Calculated properties

Crystal  Space group  Method  Absorption cross section per unit volume of a small sphere in water from 400 to 700 nm [μm²/μm³]  Absorption cross section per unit volume of a small sphere in water from 700 to 1350 nm [μm²/μm³]
Al3PtSc2  R-3m  r2SCAN  23  5.6
Y2RuGa  P4/mmm  r2SCAN  15  7.0
Rh5MoNb4  Pmmm  r2SCAN  9.1  4.4
ZnCuTi2  P4/mmm  r2SCAN  18  5.4
AlB2-type Ni2Th  -  r2SCAN  13  3.8
AuPd  C2/m  r2SCAN  20  4.6
InNi3La2Ge4  P-4m2  r2SCAN  15  6.9
CaGaBi2  P4/nmm  r2SCAN+rVV10  10  4.4
Sc6Rh5Sn  Immm  r2SCAN  21  6.7
GaPtTi2  P4/mmm  r2SCAN  17  5.3
VFeAu  I4mm  r2SCAN  13  4.2
Rh5Y2P2  P4/mmm  r2SCAN  16  4.0